DFT results

| compound | space group | system | functional | remark | result |
|---|---|---|---|---|---|
| Rb₂TaSI₅ | I4mm, No. 107 | - | WC | doubtful | electron effective mass 0.86 mₑ |
| ZrNbCN | Pmma | - | PET-OMat-S (machine-learned potential) | without LO-TO splitting | highest-frequency Γ mode without LO–TO splitting 684 cm^-1 |
| Sr2CN2F2 | P-3m1 | - | r2SCAN | - | cell volume per atom 16.9 Å³/atom |
| KIn₂F₇ | Cmmm, No. 65 | - | PBEsol | - | K_0 71 GPa |
| NaGeP | R3m, No. 160 | - | r2SCANh+SOC | - | calculated bandgap 1.31 eV |
| KAsTe2 | R3m | - | LDA | - | electron effective mass 0.12 mₑ |
| Cd₂SiS₄ | I4̄2m, No. 121 | - | PBEsol | - | frequency of the lowest Γ-point optical mode (negative values denote imaginary frequencies) 63.62 cm^-1; average high-frequency dielectric constant 5.503; n_∞ (orientational average) 2.346; optical birefringence (extraordinary minus ordinary) -0.008 |
| Mg₃MoAs₄ | Pmn2₁, No. 31 | - | PBEsol | - | K_0 49 GPa |
| K₃Ta₂NbO₉ | P3̄m1, No. 164 | - | r2SCAN+D3(BJ)-ATM | - | frequency of the lowest Γ-point optical mode (negative values denote imaginary frequencies) -102.2 cm^-1; average high-frequency dielectric constant 5.167; n_∞ (orientational average) 2.273; optical birefringence (extraordinary minus ordinary) -0.002 |
| B2 PdAl | - | biaxially strained by +2.4% in the (001) plane | r2SCAN | - | electronic DOS in a window of about ±0.2 eV centered on the Fermi energy 0.308 states/eV per atom; average Fermi velocity 10.77 10⁵ m/s |
| Mg₂Hg₄Se₅S | Cm, No. 8 | biaxially strained by -0.75% in the (100) plane | HSE06 | without LO-TO splitting | highest-frequency Γ mode without LO–TO splitting 339 cm^-1 |
| MoPtNi₂ | Pmm2, No. 25 | - | WC | doubtful: it includes the strain energy of another functional's geometry | enthalpy of formation -0.16 eV/atom |
| Ca₃AlO | Pm3̄m, No. 221 | - | HSE06 | - | electronic DOS in a window of about ±0.2 eV centered on the Fermi energy 0.511 states/eV per atom |
| Sr2Ca2I3Br5 | Cm | - | rVV10 | - | hole effective mass m_h* harmonically averaged over directions 0.814 mₑ; isotropic shear modulus μ (Hill approximation) 6.56 GPa; Young's modulus (Voigt–Reuss–Hill average) 17.16 GPa; highest phonon frequency at q = 0 for the cell used in the calculation 204.3 cm^-1; E_mix (ref. SrCaI₄ and SrCaBr₄, both P2/m) 4.830 meV atom⁻¹; ν (Hill average) 0.308 |
| MnFe2ZnN | P4/mmm | - | vdW-DF-C09 | - | net magnetic moment μ 1.29 μB/atom |
| CdSb2 | I4122 | - | PBEsol | - | elastic stiffness constant C33 64.39 GPa; elastic stiffness constant C44 23.81 GPa; ν (Hill average) 0.323 |
| B₂NP | I4̄2d, No. 122 | under uniaxial strain of -2% in the [100] direction | PBEsol | - | frequency of the lowest Γ-point optical mode (negative values denote imaginary frequencies) 390.6 cm^-1; mean κ_lat (T = 300 K) 235.2 W/mK; lattice thermal conductivity perpendicular to the c axis at 300 K 244.3 W/mK; c-axis phonon thermal conductivity κ_ph at T = 300 K 217.1 W/mK; Tr(κ_L)/3 at 300 K with zero isotopic mass variance 253.1 W/mK |
| LaInGaAl₂ | Cmcm, No. 63 | - | LDA | - | electronic DOS in a window of about ±0.4 eV centered on the Fermi energy 0.436 states/eV per atom; E_mix (ref. LaGa₂Al₂ and LaIn₂Al₂, both I4/mmm) 6.304 meV atom⁻¹ |
| YWN₃ | Ama2, No. 40 | - | r2SCAN | without LO-TO splitting | highest-frequency Γ mode without LO–TO splitting 955 cm^-1 |
| Ti₂MoPd | P4/mmm, No. 123 | - | PBEsol | - | elastic Debye temperature θ_D 343.2 K |
| Ti₂TaAl₃ | Pmmm, No. 47 | - | HSE12s | - | elastic Debye temperature θ_D 499.3 K |
| V₆CO₂ | P3̄1m, No. 162 | constrained to the Ti₆CO₂ lattice | PBEsol | - | calculated bandgap 0.00 eV |
| Mg₃La₃AlGa₂Si₃ | C2, No. 5 | - | rVV10 | doubtful: it includes the strain energy of another functional's geometry | enthalpy of formation -0.35 eV/atom |
| HfPtPdCu | I4̄m2, No. 119 | - | MACE-MPA-0 (machine-learned potential) | - | frequency of the lowest Γ-point optical mode (negative values denote imaginary frequencies) 111.8 cm^-1 |
| PbSn₄SeTe₄ | I4mm, No. 107 | - | HSE06 | - | calculated direct band gap 0.407 eV |
| ScZrTaO₆ | P4₂nm, No. 102 | - | PBEsol | without LO-TO splitting | highest-frequency Γ mode without LO–TO splitting 817 cm^-1 |
| TiNbSiC | P6₃mc, No. 186 | - | PET-MAD-S 1.6 (machine-learned potential) | - | frequency of the lowest Γ-point optical mode (negative values denote imaginary frequencies) 103.8 cm^-1 |
| In₅NP₂As₂ | R3m, No. 160 | external pressure of 3 GPa | r2SCAN | without LO-TO splitting | highest-frequency Γ mode without LO–TO splitting 526 cm^-1 |
| GeIBr₂ | C2/m, No. 12 | external pressure of 2 GPa | HSE06+D3 | - | calculated bandgap 3.05 eV |
| InAl₃Sb₄ | Pmm2, No. 25 | +1.6% strain along [100], no Poisson relaxation | HSE06 | - | calculated bandgap 1.33 eV |
| Sc₂InGaO₆ | P3̄m1, No. 164 | under uniaxial strain of -3% in the [0001] direction | RS-DDH | - | calculated bandgap 4.11 eV |
| CaZnAgIn | F4̄3m, No. 216 | - | PBEsol | - | K_0 59 GPa |